Simulation summary

formula	symmetry	case	method	remark	electron effective mass m* [m_0]
LaY5Nb2O14	C2/m	-	WC	doubtful	1.74
ordered InTe₀.₅S₀.₅	Pmn2₁, no. 31	-	PW91	doubtful: the k-points may have missed a band edge, or a crossing of bands	0.22
β-gallium(II) sulfide	-	sheet, 2-layer slab	r2SCAN+rVV10	-	0.54
Zr₂SrBaO₆	I4̄2m, no. 121	-	r2SCAN	-	0.70
Sn₃ZnO₄	I4mm, no. 107	-	r2SCAN+D3(BJ)	-	0.33
Pt2GeCO2	Pc	-	PBEsol	-	0.40
ZnHgSSe	R3m, no. 160	-	PBE	doubtful: the gap is so narrow that the bands may be inverted	0.04
Pt₂SnS₂Se₄	C2, no. 5	sheet, 1-layer-thick film	r2SCAN+D3(BJ)	doubtful	0.81
Cs7K5In2As6	Pm	-	r2SCAN+D3(BJ)-ATM	-	0.24
GeSn₂N₄	I4̄2d, no. 122	-	PBEsol	-	0.10
ThSiO₄ (thorium silicate)	I4₁/amd, no. 141	-	PBEsol	-	1.06
Cd₆Mg₂S₃Se₅	Cm, no. 8	-	PBE	-	0.11
Ga2TeSe	P-3m1	sheet, 2 layers	optB86b-vdW	-	0.13
AlScGaInO₆	R3, no. 146	-	PBE	-	0.34
Al₃As₂Sb	Imm2, no. 44	-	PBE	-	0.34
3R-MoSSe	R3m	sheet, 3 layers	PBE+D3(BJ)	doubtful	0.55